crystal	symmetry	system	method	remark	γ_surf [J m-2]
(0 0 1)-oriented TiVSi₄ surface	#12	7.1 Å film	HSE06 hybrid DFT	doubtful: it includes the strain energy of another functional's geometry	1.5
(1 1 0)-oriented Rb₂Cd₂SSe₂ surface	#12	4.1 Å film	r2SCAN+D3(BJ)-ATM	-	0.4